Simulation summary

β-Ga2O3 in C2/m, Mn on Ga's site, charge 0, spin 2, on the Ga site with 6 O at a mean 2.00 Å, about C1 symmetry, nucleus: Ga with 6 O at 1.90 to 2.13 Å, 3.06 Å from the atom with the most spin / r2SCAN on HSE06 geometries / CQ(⁶⁹Ga) 11.0 MHz / atomic spin population (Voronoi partitioning) 0.004 electrons
reaction 3 Ir(s) + SiH(CH3)3(g) → Ir3Si(s) + 1/2 C(s) + 5/2 CH4(g) / optB88-vdW//rev-vdW-DF2 (remark: not checked against measurements) / electronic energy of reaction -1.65 eV / ΔG_rxn (200 °C, each gas at 1 bar) -2.38 eV / ΔG_rxn (300 °C, each gas at 1 bar) -2.53 eV / ΔG_rxn (400 °C, each gas at 1 bar) -2.67 eV